Computed values

With harmonic transition-state theory on r2SCAN+rVV10//rev-vdW-DF2, we obtain for scission of surface-bound CH3C(C)C into surface-bound CH3CC and a carbon adatom on Rh(111) (remark: the same calculation in rev-vdW-DF2 missed its lab check on barriers; the slab's lower magnetic state isn't used) a log10 k_fwd (s⁻¹) at 200 °C of 2.7, a log10 k_fwd (s⁻¹) at 300 °C of 4.7, a log10 k_fwd (s⁻¹) at 400 °C of 6.0 and a log10 of the backward rate constant in site⁻¹ s⁻¹ at 300 °C and unit coverages of 2.7.

Calculations on Si in place of one Al atom 2.3 Å below the Al-terminated θ-CuAl2(001) surface with r2SCAN+rVV10 on rescaled rev-vdW-DF2 geometries (remark: the same calculation in rev-vdW-DF2 missed its lab check on pure metals) yield a Si-for-Al substitution energy vs. solid silicon and aluminum of 0.62 eV and a segregation energy E_seg with respect to the same type of site at a depth of 4.7 Å (negative if this site is favoured) of 0.03 eV.